According to r2SCAN+D3(BJ)+SOC, a neutral Sr-on-Ca antisite defect in SrCaPt intermetallic (F-43m) (48-atom supercell, elemental reference states) has an E_f of 0.09 eV.